First-principles data

## wurtzite Si$_{0.5}$Ge$_{0.5}$
DFT-PBE results
theoretical band-gap energy: 0.39 eV
expt.: Si0.5Ge0.5 (alloy, amorphous): optical gap 1.43 eV (film, hydrogenated a-Si,Ge:H, about 50 at.% Ge, magnetron sputtered, Tauc plot)

## PtNiGeSi (No. 31), (100) slab, slab thickness = 7.0 Å
DFT-PBE results
remark: doubtful: it includes the strain energy of another functional's geometry
surface formation energy: 1.49 J m-2

## silicon (Si) (No. 12), neutral vacancy (VSi) (site 2 of 4), supercell of 48 atoms
SCC-DFTB (tight binding) results
total spin magnetic moment of the cell: 0.000 μ_B
max. atomic spin moment m$_s$: 0.000 μ_B

## CrN (I4/mmm), neutral N vacancy, 32-atom cell, Cr-rich
LAK results
remark: doubtful: it includes the strain energy of another functional's geometry
ΔE$_f$: 0.83 eV

## MoGeSi (No. 107), (110) slab, slab thickness = 6.8 Å
DFT-PBE results
electron work function: 4.32 eV

## molybdite (molybdenum trioxide), atomically thin sheet, number of layers: 2
DFT-PBE results
CBM depth below vacuum: 6.74 eV
expt.: MoO3 (Pnma): electron affinity 6.4 eV

## tantalum titanium oxide (TaTiO$_4$) (No. 65), (010) slab, slab thickness = 3.4 Å
DFT-PBE results
ionization potential (IP): 5.53 eV

## Al3BN4, sheet
DFT-PBEsol results
remark: doubtful: it includes the strain energy of another functional's geometry
mixing enthalpy ΔH$_{mix}$ with respect to BN and AlN in the same 2D structure: 192.9 meV per atom